Simulation summary

HSE06@PBE predicts that a freestanding sheet of W2Se3S has a theoretical bandgap energy of 2.07 eV.
rev-vdW-DF2 gives germanium(II) telluride [P6_3mc] a density ρ of 4.860 g/cm³, an average nearest-neighbor distance ⟨d_NN⟩ of 2.818 angstrom, a unit-cell parameter a of 5.057 angstrom, a unit cell dimension c of 6.177 angstrom and a shortest Ge nearest-neighbor distance of 2.818 angstrom. Experimentally, GeTe (R3m) has a density of 6.14 g/cm³.
PBEsol predicts that In2Ga3P2As3 [Imm2] (at 2 gigapascals) has a hole conductivity effective mass (directional harmonic mean) of 0.089 mₑ.
PBE predicts that HfTiGeSi3 [C2] (ε_biax = +1.2% in the (001) plane) has an electronic density of states near the Fermi level (within about 0.2 eV) of 0.351 states/eV per atom, a ΔE vs. the undeformed cell of 3.864 meV/atom and an average in-plane normal stress (+ tensile, − compressive) of 3.214 GPa.